First-principles data

compound  space group  theory  remark  excess enthalpy over a mechanical mixture of Pnnm NaHF₂ and Pnnm NaHCl₂ [meV per atom]
Na2H2Cl3F  Pm  DFT-LDA  doubtful: it includes the strain energy of another functional's geometry  49.82